Mg5SSeTe3 (R3m), -0.8% strain applied along the [0001] axis by PBEsol -> static ε_r 7.9
GaNbF6 (Fm-3m) by PBEsol -> static ε_r 10.7
SrInAlTe4 (P4/nbm) by PBEsol (remark: doubtful) -> static ε_r 13.4
AuAlTe2 (R-3m) by r²SCAN -> static ε_r 12.6
PbSnO3 (R-3), at 6 GPa by r²SCAN -> static ε_r 13.0; vs expt.: PbSnO3 (phase not stated) at ambient pressure: static permittivity 12 (ceramic, 293 K, at 1 MHz)
RbTaSCl4 (C2), (010) biaxial strain, ε = +1% by r²SCAN -> static ε_r 6.6
AcCuOTe (P4/nmm), (001) biaxial strain, ε = +2% by PBEsol (remark: doubtful) -> static ε_r 19.5
SrCa5O6 (C2/m), (001) biaxial strain, ε = -0.5% by PBEsol -> static ε_r 17.0
orthorhombic BaSi2 (Pnma), +1% strain applied along the [001] axis by PBEsol (remark: doubtful) -> static ε_r 20.4
MgAl2S4 (P-42m) by r²SCAN -> static ε_r 6.9
ZnGeO3 (Amm2), +1.6% uniaxial strain along [010] by PBEsol -> static ε_r 7.1
Ba2BeN2 (I4/mmm), +1.5% uniaxial strain along [100], other dimensions held by PBEsol+D3(BJ) (remark: doubtful) -> static ε_r 41.4